First-principles data

With HSE06 hybrid DFT, we obtain for Pb2Pt3Se6 (space group #156) a total magnetic moment per atom of 0.0 Bohr magnetons per atom. With DFT (PBEsol), we obtain for TiTe (space group P4/nmm) an E_form of -0.7 eV per atom. With HSE06 hybrid DFT, we obtain for Cd3SiO5 (space group #160) an E_form of -1.6 eV per atom. Calculations on Ni4P3S5 (space group #146) with r2SCAN meta-GGA yield a total magnetic moment per atom of 0.1 Bohr magnetons per atom.